First-principles data

Q: What does r²SCAN give for Pd₃As (I4̄, #82) (ε_biax = -2% in the (001) plane)?
A: The out-of-plane strain ε_⊥ for the (001) orientation is 3.138 %.

Task: estimate the SevenNet-0 (machine-learned potential) result for Zn3In2GeO8 (Cm).
Answer: bulk modulus B_0 145 GPa

Task: estimate the GGA-PBEsol result for Nb₂V₂CN₃ (Cmmm, #65).
Answer: density of states N(E) averaged over approximately E_F ± 0.2 eV 0.571 states/eV per atom

Q: What does SevenNet-l3i5 (machine-learned potential) give for TaNb₃Se₈ (P2/m, #10)?
A: The mean atomic volume is 22.5 Å³/atom.

Q: What does LDA give for IrCo₃Si₄ (Pm, #6)?
A: The mean atomic volume is 11.8 Å³/atom.

Task: estimate the PW91 result for a 2D sheet of cadmium(II) iodide (-1% in-plane biaxial strain) (remark: doubtful).
Answer: hole effective mass m_h* harmonically averaged over directions 0.781 mₑ

Task: estimate the GGA-PBE result for Ti₆Mn₂BC₄ (R3̄m, #166).
Answer: total magnetic moment per atom 0.37 μB/atom

Task: estimate the MACE-MPA-0 (machine-learned potential) result for CeRhZn2In3 (P-4m2).
Answer: formation enthalpy -0.36 eV/atom